## palladium(II) selenide in P6$_3$/mmc, No. 194
DFT (LDA) results
remark: doubtful: it includes the strain energy of another functional's geometry
energy difference ΔE with respect to the P42/m phase: 11.24 meV/atom